Simulation summary

According to RPBE, MeNH2 adsorbed on bare cubic TaN(100), distorted (coverage 0.65 × 10¹⁴ cm⁻², molecular state) (remark: the thin slab distorts; the surface is metastable, as it has a lower form) has a min. d(N–Ta), adsorbate N to surface Ta of 2.37 angstrom.